| Formula | Space group | System | Theory | Remark | Result |
|---|---|---|---|---|---|
| Fe₄Sb₂O₉ | P321 | - | r2SCAN+U | - | volume 14.1 Å³ per atom |
| half-Heusler TiNiGe | - | - | PBEsol | - | mean surface energy of the equilibrium shape 2.25 J/m²; flatness of the equilibrium shape 1; elongation of the equilibrium shape 1; sphericity of the equilibrium shape 0.94; formation energy of a 5 nm particle -0.482 eV per atom |
| Sr2Y2HfCO2N2 | I4/mmm | - | r2SCAN | - | shear modulus 94 GPa; Young's modulus 228 GPa |
| SrCa₃N₂F₂ | P-4m2 | - | HSE06 | - | volume 16.6 Å³ per atom |
| caesium metaborate | R-3c | - | r2SCAN+rVV10 | - | bulk modulus 31 GPa |
| tetragonal rutile vanadium(IV) oxide | - | - | PBEsol | - | shear modulus 117 GPa; Young's modulus 303 GPa |
| ZrTcC2 | Pnma | - | PBE0 | - | density 7.95 g/cm³; energy above competing phases 212 meV/atom |
| KFe₈Sc₁₅S₃₂ | R-3m | - | r2SCAN | - | density 3.10 g/cm³; energy above competing phases 71 meV/atom; cohesive energy 5.07 eV/atom |
| Mg7Hg8TcSe8S8 | R3m | - | r2SCAN | - | largest atomic moment 3.33 μB; magnetisation 0.00 T; lead of parallel spins over the best other order -9 meV per magnetic atom |
| Y4C4Te | P-1 | - | r2SCAN+rVV10 | - | volume 20.7 Å³ per atom |
| Li₂In | Cmcm | - | r2SCAN | - | volume 18.6 Å³ per atom |
| Y₅Ir₁₃ | P-6m2 | V_Ir⁰ | r2SCAN | - | change of the net moment by a vacancy 0.00 μB |
| TiWO₅ | Cc | (1 1 0) facet | r2SCAN | - | surface energy 0.48 J/m² |
| Cd₄PoSe₃ | I-42m | (1 0 2) facet | r2SCAN | - | ionization energy 5.65 eV |
| YAgTe₂ | P-42₁m | - | r2SCANh | - | calculated band gap 1.60 eV |
| Cu2Ni2VW3O16 | P1 | - | r2SCAN | the magnetic order is undecided | magnetic moment 0.04 μB per atom |
| Ba₄AgGa₅Se₁₂ | P-4 | - | r2SCAN+rVV10 | - | shear modulus 16 GPa; Young's modulus 43 GPa |
| Mn₆Co₅Ga | Cmmm | - | r2SCAN | - | shear modulus 100 GPa; Young's modulus 246 GPa |
| MoGaGe | Fdd2 | - | r2SCAN | - | formation energy -0.13 eV per atom |
| tantalum(II) oxide | C2/m | (1 0 1) facet | r2SCAN | - | work function 3.44 eV |
| LiBiSe₂ | P-3m1 | - | r2SCAN+rVV10 | - | bulk modulus 41 GPa |
| PbZrI₆ | P-31c | - | r2SCAN+rVV10 | - | calculated least direct gap 2.10 eV |
| In₂Cr₂Ti₇N₈ | P-3m1 | - | r2SCAN | - | formation energy -1.48 eV per atom |
| Sc3CSb | Pm-3m | (310) surface | r2SCAN+rVV10 | - | surface energy 1.52 J/m² |